Computed values

## CHCHCHCHCHCH adsorbed on Pt(111)
rev-vdW-DF2 results
minimum adsorbate–surface C–Pt distance: 2.05 Å
longest C–C bond in the adsorbed species: 1.47 Å